Simulation summary

Boltzmann equation in PET-OMat, on a structure that the potential relaxed and DFT didn't predicts that Ti4Sn (P21/m) (temperature: 300) has a MLIP-BTE average phonon linewidth normalized by frequency at room temperature of 1.54 %, a MLIP-BTE fraction of phonon thermal conductivity arising from intermode tunneling at room temperature of 6.43 %, a MLIP-BTE ratio of four-phonon to total scattering for heat-conducting modes at room temperature of 4.6 % and a MFP below which phonons contribute 50% of κ_lat at room temperature (ML potential, BTE) of 24.1 nm.